interstitial H near the interface of Hf0.5Zr0.5O2/SiO2 on Si(001), 4.8 Å into the amorphous Hf0.5Zr0.5O2 from interface 2, the first interface of SiO2 with Hf0.5Zr0.5O2, bonded to 1 O at charge +1, bonded to 1 Hf + 2 Zr at charge -1 | HISS (remark: one site in one model; shallow levels aren't counted) | ground-state charge state in the p-type limit (E_F at the Si VBM) 1 e | defect charge state with the Fermi level at the Si conduction band edge -1 e
additional gold atom in the amorphous Ta₃₆Si₁₄N₅₀ matrix, atom relaxed after insertion at the largest voids, unweighted mean over sites | r2SCAN (remark: not checked against measurements; a learned potential made the glass; the glass settled further at some sites) | heat of solution relative to bulk Au 1.40 eV
CH₃Cl_ad → CH₃_ad + Cl_ad on PtSi (011) (Si-terminated, axes b < a < c) | harmonic transition-state theory on rev-vdW-DF2 (remark: this method missed its lab check on barriers) | log10 of the forward rate constant in s⁻¹ at 200 °C 7.6 | log10 of the forward rate constant in s⁻¹ at 300 °C 8.4 | log10 of the forward rate constant in s⁻¹ at 400 °C 9.1 | log10 of the backward rate constant in site⁻¹ s⁻¹ at 300 °C and unit coverages -13.7 | log10 γ at 300 °C, γ = reaction probability per gas-surface collision -3.6
individual Na atom on a free-standing 1H-MoS₂ monolayer in which O occupies one S site of the upper S plane | rev-vdW-DF2 on r2SCAN+rVV10 geometries (remark: not checked against measurements) | ΔE‡ for downward passage through the sheet, relative to the landing site on the upper face 7.64 eV | E_a for penetration of the sheet from below, from the landing site 7.25 eV
zinc-blende Ge₀.₅Si₀.₅ in F-43m, gold at the germanium position (Au(Ge)), ordered model, q = -1, without phonon-carrier scattering | HSE06 (partly with r2SCAN force constants) + T-matrix and Boltzmann transport (remark: the same calculation in r2SCAN missed its lab check on dopants that give free carriers; rough, as its electronic state depends on the k-points; the real, disordered material conducts heat much less well; the force constants are rough) | lattice thermal conductivity at 300 K for a defect concentration of 1 × 10¹⁷ cm⁻³ 129 W/(m K) | κ_L at 300 K with 1 × 10¹⁸ defects/cm³ 109 W/(m K) | κ_ph (T = 300 K, n_def = 1 × 10¹⁹ cm⁻³) 69.8 W/(m K) | lattice thermal conductivity at 300 K for a defect concentration of 1 × 10²⁰ cm⁻³ 28.5 W/(m K)
an extra Ni atom in hydrogenated amorphous silicon nitride (SiN:H) with 20% H, charge +1, mean over cells | r2SCAN (remark: the glass is a bond-switching model) | Bader charge of Ni at the transition state of migration 0.59 e | saddle-point net spin moment for migration 1 μ_B | d_min(Ni–X), X = any atom, migration saddle point 1.96 Å | elastic strain energy of the glass network at the migration transition state 0.77 eV
gas-phase dissociative ionization e⁻ + SnMe(OMe)2 → SnMe(OMe)⁺ + OCH3 + 2 e⁻ | B2GP-PLYP-D3(BJ)//ωB97X-D3(BJ) (remark: not checked against measurements) | 0 K thermochemical threshold energy 9.82 eV
(0001)-oriented β-Si₃N₄ covered by NH₂ and NH species at respective areal densities of 6.0 and 6.0 per nm², etch step (*N)2(*NH)Si(CH3) + H2O(g) → (*N)2Si(CH3)(OH)···*NH2 (H2O adding across the Si-N back bond (to *NH)), supercell cross-section 1.50 nm² | RPBE//r2SCAN+rVV10 (remark: r2SCAN+rVV10 missed its lab check on barriers) | E_a (from the adsorbed state) 2.41 eV | relative TS energy (separated reactants = 0) 2.34 eV | reverse activation energy 0.46 eV